Calculated properties

| Compound | System | Functional | Remark | Result |
|---|---|---|---|---|
| Ru (0001), bare | reaction Ru(EtCp)(NC4H4) → C11H12NRu* + H* (by C-H scission; Ru(EtCp)(NC4H4) = (ethylcyclopentadienyl)(pyrrolyl)ruthenium) at a full inhibitor layer of bis(dimethylamino)dimethylsilane (bound by SiMe2(NMe2)2 → SiC6H17N2* + ½ H2; 1.9 per nm²), A = 1.57 nm², P = 10 Pa | transition-state theory on rev-vdW-DF2//r2SCAN+rVV10 | not checked against measurements; an unconfirmed saddle; with estimated vibrations | activation energy of the reaction from the adsorbed state, from the local Arrhenius slope at 250 °C 1.29 eV; log10 k_fwd (k_fwd in s⁻¹, adsorbed reactant) at 250 °C 0.2; common logarithm of the rate coefficient for the reverse process (per second) at 250 °C 8.3; log10 of the reaction probability at 250 °C -12.6 |
| amorphous MoO₃, OH coverage 4.1 nm⁻² (native MoOx model) | reaction Si(nPr)(OMe)3 → Si(nPr)(OMe)2* + OMe* (Si(nPr)(OMe)3 = trimethoxy(propyl)silane), A = 1.46 nm², P = 10 Pa | transition-state theory on optB88-vdW//r2SCAN+rVV10 | r2SCAN+rVV10 missed its lab check on sticking probabilities; from a constrained structure, not a true saddle; one patch of a glass that a learned potential made; with estimated vibrations | activation energy of the reaction from the adsorbed state, from the local Arrhenius slope at 250 °C 0.74 eV; log10 k_fwd (k_fwd in s⁻¹, adsorbed reactant) at 250 °C 4.7; common logarithm of the rate coefficient for the reverse process (per second) at 250 °C 2.6; log10 of the forward rate per site in s⁻¹ at 250 °C, ignoring the reverse reaction 0.1 |
| amorphous Al2O3 with 7.2 OH per nm² | reaction [C8H17S]* + Mo(CO)6 → [C8H17S]Mo(CO)5* + CO at a full inhibitor layer of 1-octanethiol (bound by OctSH + OH* → C8H17S* + H2O; 4.5 per nm²), less one molecule per cell,, 1.11 nm² cell, gas at 10 Pa | transition-state theory on optB88-vdW//r2SCAN+rVV10 | not checked against measurements; an unconfirmed saddle; one patch of a glass that a learned potential made; the slab has a lower form; with estimated vibrations | activation energy of the reaction from the adsorbed state, from the local Arrhenius slope at 250 °C 2.54 eV; log10 k_fwd (k_fwd in s⁻¹, adsorbed reactant) at 250 °C -12.2; common logarithm of the rate coefficient for the reverse process (per second) at 250 °C 0.6; log10 of the reaction probability at 250 °C -23.9 |
| a-Si₃N₄ surface bearing 4.3 NH₂ groups and 4.3 NH groups per nm² | reaction [C6H4S]H* + RuO4 → [C6H4S]ORuO2(OH)* at a full inhibitor layer of benzenethiol (bound by PhSH + NH2* → C6H5S* + NH3; 3.4 per nm²), less one molecule per cell,, A = 1.16 nm², P = 10 Pa | transition-state theory on optB88-vdW//r2SCAN+rVV10 | not checked against measurements; from a constrained structure, not a true saddle; its edge-sharing tetrahedra may be unusually reactive; one patch of a glass that a learned potential made; the slab has a lower form; the true top may be higher; with estimated vibrations | activation energy of the reaction from the adsorbed state, from the local Arrhenius slope at 250 °C 0.81 eV; log10 k_fwd (k_fwd in s⁻¹, adsorbed reactant) at 250 °C 3.6; common logarithm of the rate coefficient for the reverse process (per second) at 250 °C -1.8; log10 of the reaction probability at 250 °C -7.2 |
| amorphous TiO₂ surface bearing 4.1 OH groups per nm² | reaction O-H* + Ru(tmm)(CO)3 → O-Ru(CO)3(tmm·H)* (Ru(tmm)(CO)3 = tricarbonyl(trimethylenemethane)ruthenium) at a full inhibitor layer of pyridine (bound by pyridine + H* → C5H6N*; 1.4 per nm²), A = 1.46 nm², P = 10 Pa | transition-state theory on ωB97M-V//r2SCAN+rVV10 | not checked against measurements; a higher saddle may lie on the way; an unconfirmed saddle; one patch of a glass that a learned potential made; the reference layer relaxed to a lower form; with estimated vibrations | activation energy of the reaction from the adsorbed state, from the local Arrhenius slope at 250 °C 1.21 eV; log10 k_fwd (k_fwd in s⁻¹, adsorbed reactant) at 250 °C 1.7; common logarithm of the rate coefficient for the reverse process (per second) at 250 °C 4.4; log10 of the forward rate per site in s⁻¹ at 250 °C, ignoring the reverse reaction -5.2 |
| amorphous HfO₂ surface bearing 6.7 OH groups per nm² | reaction [C4H9O3P]H* + Hf(OtBu)4 → [C4H9O3P]Hf(OtBu)3* + tBuOH (Hf(OtBu)4 = tetrakis(tert-butoxo)hafnium) at a full inhibitor layer of butylphosphonic acid (bound by BuPO3H2 + OH* → PC4H10O3* + H2O; 3.3 per nm²), less one molecule per cell,, A = 1.19 nm², P = 10 Pa | transition-state theory on HSE06-D3(BJ)//r2SCAN+rVV10 | not checked against measurements; crowded by its periodic images; one patch of a glass that a learned potential made; with estimated vibrations | activation energy of the reaction from the adsorbed state, from the local Arrhenius slope at 250 °C 0.81 eV; log10 k_fwd (k_fwd in s⁻¹, adsorbed reactant) at 250 °C 2.9 |
| W (110), bare | reaction HfCp2Me2 → Hf(C5H5)2Me* + Me* (HfCp2Me2 = bis(cyclopentadienyl)dimethylhafnium) at a full inhibitor layer of (dimethylamino)trimethylsilane (bound by SiMe3(NMe2) → SiC5H14N* + ½ H2; 2.0 per nm²), A = 1.48 nm², P = 10 Pa | transition-state theory on rev-vdW-DF2//r2SCAN+rVV10 | not checked against measurements; the inhibitors move aside, over an unknown barrier; with estimated vibrations | activation energy of the reaction from the adsorbed state, from the local Arrhenius slope at 250 °C 1.70 eV; log10 k_fwd (k_fwd in s⁻¹, adsorbed reactant) at 250 °C -6.3; log10 of the forward rate per site in s⁻¹ at 250 °C, ignoring the reverse reaction -15.6 |
| bare Mo(110) | reaction Ru(tmm)(CO)3 → Ru(tmm)(CO)2* + CO* (Ru(tmm)(CO)3 = tricarbonyl(trimethylenemethane)ruthenium) at a full inhibitor layer of acetylacetone (enol) (bound by Hacac → C5H7O2* + ½ H2; 3.3 per nm²), 1.54 nm² cell, gas at 10 Pa | transition-state theory on optB88-vdW//r2SCAN+rVV10 | not checked against measurements; a higher saddle may lie on the way; an unconfirmed saddle; with estimated vibrations | activation energy of the reaction from the adsorbed state, from the local Arrhenius slope at 250 °C 2.78 eV; log10 k_fwd (k_fwd in s⁻¹, adsorbed reactant) at 250 °C -16.0; common logarithm of the rate coefficient for the reverse process (per second) at 250 °C -7.0; log10 of the reaction probability at 250 °C -28.3 |
| SiOCH model surface of methylated a-SiO₂ (2.8 Si-CH₃/nm², 1.4 OH/nm²) | reaction O-H* + RuCpEt(CO)2 → O-RuEt(CO)2* + CpH (RuCpEt(CO)2 = dicarbonyl(cyclopentadienyl)(ethyl)ruthenium) at a full inhibitor layer of (dimethylamino)trimethylsilane (bound by SiMe3(NMe2) + H* → SiC3H9* + C2H7N; 0.7 per nm²), A = 1.45 nm², P = 10 Pa | transition-state theory on r2SCAN+rVV10 | not checked against measurements; one patch of a glass that a learned potential made; the slab may have a lower form; with estimated vibrations | activation energy of the reaction from the adsorbed state, from the local Arrhenius slope at 250 °C 1.56 eV; log10 of the attempt frequency for reaction from the adsorbed state in s⁻¹ at 250 °C 12.4; log10 k_fwd (k_fwd in s⁻¹, adsorbed reactant) at 250 °C -2.6; common logarithm of the rate coefficient for the reverse process (per second) at 250 °C 9.9; Arrhenius activation energy for desorption of the gaseous product at 250 °C 0.84 eV; log10(A_des / s⁻¹) for the gaseous product at 250 °C 17.5 |
| Cu (111), bare | reaction Ru(tmm)(CO)3 → Ru(tmm)(CO)2* + CO* (Ru(tmm)(CO)3 = tricarbonyl(trimethylenemethane)ruthenium) at a full inhibitor layer of trichloro(propyl)silane (bound by Si(nPr)Cl3 → SiC3H7Cl2* + Cl*; 2.0 per nm²), less one molecule per cell,, A = 1.48 nm², P = 10 Pa | transition-state theory on r2SCAN+rVV10 | not checked against measurements; a higher saddle may lie on the way; the inhibitors move aside, over an unknown barrier; with estimated vibrations | activation energy of the reaction from the adsorbed state, from the local Arrhenius slope at 250 °C 0.46 eV; log10 of the attempt frequency for reaction from the adsorbed state in s⁻¹ at 250 °C 13.1; log10 k_fwd (k_fwd in s⁻¹, adsorbed reactant) at 250 °C 8.6; common logarithm of the rate coefficient for the reverse process (per second) at 250 °C 6.9; log10 of the forward rate per site in s⁻¹ at 250 °C, ignoring the reverse reaction 4.2 |
| Co (0001), bare | reaction Hf(NMe2)4 → C8H23HfN4* + H* (by C-H scission; Hf(NMe2)4 = tetrakis(dimethylamido)hafnium) at a full inhibitor layer of ethanol (bound by EtOH → C2H5O* + ½ H2; 5.4 per nm²), A = 1.47 nm², P = 10 Pa | transition-state theory on optB88-vdW//r2SCAN+rVV10 | not checked against measurements; an unconfirmed saddle; the inhibitors move aside, over an unknown barrier; with estimated vibrations | activation energy of the reaction from the adsorbed state, from the local Arrhenius slope at 250 °C 1.82 eV; log10 k_fwd (k_fwd in s⁻¹, adsorbed reactant) at 250 °C -7.6; common logarithm of the rate coefficient for the reverse process (per second) at 250 °C 10.7; log10 of the reaction probability at 250 °C -19.5 |
| Si0.5Ge0.5(100), with OH on each dimer's Si and H on its Ge, on alternate sides of the row | reaction O-H* + SiMe3(NMe2) → O-SiMe3* + HNMe2 (SiMe3(NMe2) = (dimethylamino)trimethylsilane), A = 1.22 nm², P = 10 Pa | transition-state theory on optB88-vdW//r2SCAN+rVV10 | r2SCAN+rVV10 missed its lab check on sticking probabilities; one random arrangement of the alloy | activation energy of the reaction from the adsorbed state, from the local Arrhenius slope at 250 °C 0.53 eV; log10 k_fwd (k_fwd in s⁻¹, adsorbed reactant) at 250 °C 6.6; common logarithm of the rate coefficient for the reverse process (per second) at 250 °C 1.5; log10 of the reaction probability at 250 °C -2.8 |
| TiN(100) (clean surface) | reaction MoF6 → MoF6* (between the inhibitors) at a full inhibitor layer of butanal (bound by butanal → C4H7O* + ½ H2; 5.6 per nm²), less one molecule per cell,, A = 1.78 nm², P = 10 Pa | transition-state theory on rev-vdW-DF2//r2SCAN+rVV10 | not checked against measurements; a lower path may exist; from a constrained structure, not a true saddle; the top may be a constrained point on the way into the layer; with estimated vibrations | activation energy of the reaction from the adsorbed state, from the local Arrhenius slope at 400 °C 1.92 eV; log10 k_fwd (k_fwd in s⁻¹, adsorbed reactant) at 400 °C 0.2; common logarithm of the rate coefficient for the reverse process (per second) at 400 °C 1.1; log10 of the reaction probability at 400 °C 0.0 |
| hydroxylated m-ZrO₂(-111) slab carrying 4.5 bridging OH per nm² | reaction HfCp2Cl2 → Hf(C5H5)2Cl* + Cl* (HfCp2Cl2 = dichlorobis(cyclopentadienyl)hafnium), A = 1.33 nm², P = 10 Pa | transition-state theory on rev-vdW-DF2//r2SCAN+rVV10 | this method missed its lab check on sticking probabilities; includes a rearrangement of the surface | activation energy of the reaction from the adsorbed state, from the local Arrhenius slope at 250 °C 0.18 eV; log10 k_fwd (k_fwd in s⁻¹, adsorbed reactant) at 250 °C 10.5; log10 of the forward rate per site in s⁻¹ at 250 °C, ignoring the reverse reaction 4.1 |
| amorphous Ta₂O₅ surface bearing 4.7 OH groups per nm² | reaction C5H13O2Si* + H2 → C5H14O2Si + H* at a full inhibitor layer of trimethoxy(propyl)silane (bound by Si(nPr)(OMe)3 + H* → SiC5H13O2* + CH4O; 1.6 per nm²), A = 1.27 nm², P = 10 Pa | transition-state theory on optB88-vdW//r2SCAN+rVV10 | r2SCAN+rVV10 missed its lab check on layers' densities and losses; one patch of a glass that a learned potential made; the slab has a lower form | activation energy of the reaction from the adsorbed state, from the local Arrhenius slope at 250 °C 2.41 eV; log10 k_fwd (k_fwd in s⁻¹, adsorbed reactant) at 250 °C -12.0; common logarithm of the rate coefficient for the reverse process (per second) at 250 °C 2.7; Arrhenius activation energy for desorption of the gaseous product at 250 °C 1.31 eV; 250 °C desorption rate constant of the gaseous product, as log10(k/s⁻¹) 6.6; log10 of the reaction probability at 250 °C -25.6 |